DFT results

According to r²SCAN, an O atom (bonded to 3 In; 3.36 Å from the defect) at interstitial H (charge -1; as a hydroxyl; nearest metals Ga at 2.3 Å, In at 2.8 Å, In at 2.9 Å, In at 3.2 Å and In at 3.3 Å) in amorphous InGaZnO4 (remark: such values missed their lab check; a learned potential made the glass; it may ionize in a larger cell; metals trap two of the electrons, and in HSE06 such forms are almost never as stable as charge +1) has a ¹⁷O quadrupole coupling C_Q (eQV_zz/h) of 4.59 MHz and an electric field gradient asymmetry parameter of 0.23.